Ti3Mo2 (#166) by optB88-vdW -> density of states within about 0.2 eV of the Fermi energy 1.327 states/eV per atom
Zr2CN (#156) by HSE06 -> mean atomic volume 12.4 Å^3/atom
ZrSn7O16 (P1) by r2SCAN -> static dielectric constant 17.6
In2Ga2S3Se (#160), +2% equibiaxial strain in (0001) by HSE06+D3(BJ) -> mean atomic volume 24.5 Å^3/atom